DFT results

ωB97X-D3(BJ) gives the gas-phase protolysis NiCp2 + PH3 → Ni(PH2)Cp + CpH an internuclear separation of the reacting Ni–C bond in the first reactant of 2.19 Å, a Mayer bond order of the reacting Ni-C bond in the first reactant of 1.87, a Hirshfeld charge q_Ni in reactant 1 of 0.23 e, a r(H-P) for the reacting bond of reactant 2 of 1.42 Å and a second-reactant Mayer bond order for the H–P bond that undergoes reaction of 0.98.